DFT results

When tetragonal Co$_4$Ru$_5$ (space group I4/mmm) is calculated with r²SCAN, the DOS within ~0.2 eV of E$_F$ is 1.166 states/eV per atom.
When TaIr3Al2 (space group P4/mmm) (at 5 GPa) is calculated with mBEEF, the DOS within ~0.2 eV of E$_F$ is 0.248 states/eV per atom.
We ran r2SCAN+SOC on orthorhombic PdNiPtSi$_2$ (space group Pmc2$_1$) and found that its DOS within ~0.2 eV of E$_F$ is 0.142 states/eV per atom.
When 3R-tantalum diselenide (space group R3m) (under 2 GPa) is calculated with MS-B86bl, the DOS within ~0.2 eV of E$_F$ is 0.761 states/eV per atom and the average band velocity magnitude at E$_F$ is 2.866 10⁵ m/s.
We ran optB88-vdW on tetragonal PdAu$_4$Ag$_3$ (space group I4/mmm) (+2.4% equibiaxial strain in (001), other strain components zero) and found that its DOS within ~0.2 eV of E$_F$ is 0.311 states/eV per atom.
We ran LDA on trigonal dimanganese nitride (Mn$_2$N) (space group P$\bar{3}$1m) and found that its DOS within ~0.2 eV of E$_F$ is 0.881 states/eV per atom, its spin polarization around the Fermi energy is 10.16 % and its largest local magnetic moment (spin contribution) is 1.773 μ_B. Experiment gives Mn2N (orthorhombic, Pbcn) an ordered moment of 1.6 μB (for Mn, 120 K).
We ran GGA-PBEsol on monoclinic La$_2$Pd$_4$Pt$_2$In (space group C2/m) and found that its DOS within ~0.2 eV of E$_F$ is 0.407 states/eV per atom.
When tetragonal NiBiNO (space group P4/nmm) (under 6 GPa) is calculated with HSEsol, the DOS within ~0.2 eV of E$_F$ is 0.117 states/eV per atom.
When Ca3Ag2Ga (space group P4/mmm) (-1% biaxial strain in the (100) plane) is calculated with rev-vdW-DF2, the DOS within ~0.2 eV of E$_F$ is 0.616 states/eV per atom.
We ran HSE on orthorhombic LuFeSi (space group Cmcm) (remark: doubtful: it relaxed to a cell whose proportions differ from the given one's by over 8%) and found that its DOS within ~0.2 eV of E$_F$ is 0.452 states/eV per atom, its spin polarization around the Fermi energy is -21.54 %, its largest local magnetic moment (spin contribution) is 2.922 μ_B and its ΔE relative to Pnma is -324.2 meV per atom.
We ran vdW-DF3-opt2 on Al4BN4As (space group R3m) and found that its DOS within ~0.2 eV of E$_F$ is 0.106 states/eV per atom.
When hexagonal EuGe$_3$ (space group P6$_3$/mmc) is calculated with LDA (VWN), the DOS within ~0.2 eV of E$_F$ is 0.557 states/eV per atom, the spin polarization around the Fermi energy is 27.39 % and the largest local magnetic moment (spin contribution) is 6.626 μ_B.
When monoclinic InAlPSb (space group P2$_1$/m) (under biaxial strain of -1% in the (001) plane) is calculated with HSE12s, the DOS within ~0.2 eV of E$_F$ is 0.223 states/eV per atom, the elastic strain energy is 1.698 meV per atom and the average in-plane stress (σ$_{xx}$ + σ$_{yy}$)/2 (tensile > 0) is -1.131 GPa.
When Fe6CSi2 (space group P-62m) (spins ferromagnetic) is calculated with r²SCAN, the DOS within ~0.2 eV of E$_F$ is 0.368 states/eV per atom, the spin polarization around the Fermi energy is -60.87 % and the largest local magnetic moment (spin contribution) is 2.424 μ_B.
When orthorhombic NbV$_3$Mo$_2$Si$_2$ (space group Pmm2) (+1% strain applied along the [010] axis) is calculated with HSE, the DOS within ~0.2 eV of E$_F$ is 0.307 states/eV per atom, the elastic strain energy is 1.669 meV per atom and the tension-positive uniaxial stress is 3.825 GPa.
We ran HISS on tetragonal Sc$_2$PtCu$_2$ (space group I4/mmm) and found that its DOS within ~0.2 eV of E$_F$ is 0.330 states/eV per atom.
We ran optB88-vdW on CoAl5 (space group P-62m) and found that its DOS within ~0.2 eV of E$_F$ is 0.673 states/eV per atom.
When rhombohedral Ag$_3$Pd$_3$Sn$_2$ (space group R3m) is calculated with GGA-PBEsol, the DOS within ~0.2 eV of E$_F$ is 0.326 states/eV per atom.
When monoclinic Ru$_7$Al$_3$ (space group C2/m) is calculated with TM, the DOS within ~0.2 eV of E$_F$ is 0.762 states/eV per atom.
We ran r²SCAN on tetragonal IrCu$_3$Al$_4$ (space group P4/mmm) and found that its DOS within ~0.2 eV of E$_F$ is 0.315 states/eV per atom.
We ran r²SCAN on monoclinic ordered SrSi$_{0.25}$Ge$_{0.75}$ (space group Cm) and found that its DOS within ~0.2 eV of E$_F$ is 0.305 states/eV per atom, its Hill shear modulus is 31.62 GPa, its aggregate Young's modulus Y (VRH) is 76.35 GPa, its Poisson's ratio (Voigt–Reuss–Hill average) is 0.207, its isotropic aggregate V$_P$ is 4.439 km s⁻¹ and its speed of sound (shear waves, polycrystal) is 2.698 km s⁻¹.
We ran vdW-DF3-opt2 on orthorhombic TiNbRu$_3$Al$_3$ (space group Pmm2) and found that its DOS within ~0.2 eV of E$_F$ is 0.737 states/eV per atom.
We ran r²SCAN on cubic VSi (space group P2$_1$3) and found that its DOS within ~0.2 eV of E$_F$ is 0.447 states/eV per atom.
When orthorhombic MnPt$_4$Zn$_3$ (space group Pmmm) is calculated with r²SCAN, the DOS within ~0.2 eV of E$_F$ is 0.218 states/eV per atom, the spin polarization around the Fermi energy is -10.46 % and the largest local magnetic moment (spin contribution) is 4.177 μ_B.
We ran SCAN on rhombohedral AgVS$_2$ (space group R3m) and found that its DOS within ~0.2 eV of E$_F$ is 0.476 states/eV per atom and its average band velocity magnitude at E$_F$ is 3.754 10⁵ m/s.
When A15 Nb$_3$In (under biaxial strain of -2% in the (001) plane) is calculated with SCAN, the DOS within ~0.2 eV of E$_F$ is 1.327 states/eV per atom.
When hexagonal ZrAgGa (space group P6$_3$/mmc) is calculated with OFR2, the DOS within ~0.2 eV of E$_F$ is 0.749 states/eV per atom.
When orthorhombic Rh$_5$Sn$_3$ (space group Cmmm) (under biaxial strain of -1.2% in the (001) plane) is calculated with GGA-PBEsol, the DOS within ~0.2 eV of E$_F$ is 0.573 states/eV per atom, the elastic strain energy is 4.413 meV per atom and the average in-plane stress (σ$_{xx}$ + σ$_{yy}$)/2 (tensile > 0) is -3.622 GPa.
We ran r²SCAN on rhombohedral MnNi$_2$Al$_4$ (space group R$\bar{3}$m) and found that its DOS within ~0.2 eV of E$_F$ is 0.378 states/eV per atom, its spin polarization around the Fermi energy is -7.48 % and its largest local magnetic moment (spin contribution) is 3.349 μ_B.
When Cr2Ta2C3 (space group C2/m) is calculated with r2SCAN+rVV10, the DOS within ~0.2 eV of E$_F$ is 0.454 states/eV per atom.
We ran r2SCAN+SOC on A15 Ti$_3$Ir (+2% strain applied along the [001] axis) and found that its DOS within ~0.2 eV of E$_F$ is 1.221 states/eV per atom, its elastic strain energy is 0.786 meV per atom and its tension-positive uniaxial stress is 1.146 GPa.
When monoclinic KOsOBr$_4$ (space group C2/m) (ε = -2.4% along [001], all other strain components zero) is calculated with rev-vdW-DF2, the DOS within ~0.2 eV of E$_F$ is 0.908 states/eV per atom.